| crystal | symmetry | system | theory | remark | result |
|---|---|---|---|---|---|
| Mg7Tl intermetallic | #187 | - | MACE-MPA-0 (machine-learned potential) | without LO-TO splitting | highest zone-center phonon frequency 219 cm-1 |
| LaLuSc2Se6 | P3m1 | -1.5% uniaxial strain along [1-100] | DFT (PBEsol) | doubtful | mean electron effective mass 0.47 m_e |
| Xe | #229 | - | LDA (VWN) | doubtful | hole mass (harmonic mean over directions) 1.962 m_e |
| Hf3Br2Cl4 | #156 | (0001) biaxial strain, ε = -0.75% | HSE06+D3 | - | mean electron effective mass 0.56 m_e |
| ordered Ge0.8Si0.2C | #160 | - | GFN1-xTB (tight binding) | - | volume 13.0 Å³/atom |
| Ag6ZnGa intermetallic | #187 | - | BLYP | doubtful: the k-mesh, or the interpolation on it, may be too coarse | density of states within about 0.2 eV of the Fermi level 0.291 states/eV per atom |
| As8O8Te3S | #123 | - | HSE06 hybrid DFT | - | computed band gap 0.00 eV |
| HfSi4C4Sn | #8 | - | PET-MAD-S 1.6 (machine-learned potential) | - | volume 13.7 Å³/atom |
| Li2CdSiS3Te | #8 | - | DFT (PBEsol) | - | volume 22.3 Å³/atom |
| TiW2NbCo8 | P3m1 | - | MACE-MPA-0 (machine-learned potential) | - | elastic constant C44 66.39 GPa; Poisson's ratio (Hill average) 0.332; longitudinal speed of sound in a polycrystal 5.383 km/s; transverse speed of sound in a polycrystal 2.699 km/s; elastic Debye temperature 389.4 K |
| barium scandium manganese oxide Ba3ScMn2O9 | #164 | - | r2SCAN meta-GGA | not the ground state | density 6.170 g/cm³; mean distance to the nearest neighbour 2.100 Å; lattice constant a 5.645 Å; lattice constant c 6.933 Å; mean distance from the Mn site to its 6 nearest neighbours 1.940 Å |
| barium strontium tantalum oxide Ba3SrTa2O9 | #176 | (0001) biaxial strain, ε = +2.4% | r2SCAN meta-GGA | - | energy relative to the unstrained cell 9.063 meV/atom; mean in-plane stress, positive in tension 3.729 GPa |